Within r2SCAN, GaGd₃O₆ in #36 is found to have a highest longitudinal piezoelectric charge constant of 2.5 pC/N, a piezoelectric coefficient e33 along the direction of its maximum of 0.25 C/m², a maximum effective transverse piezoelectric coefficient e31,f of 0.35 C/m², a hydrostatic piezoelectric coefficient dh of 0.448 pC/N, a minimum principal piezoelectric strain coefficient for a field along the polar axis of -1.2 pC/N and a highest piezoelectric charge constant in shear of 6.0 pC/N.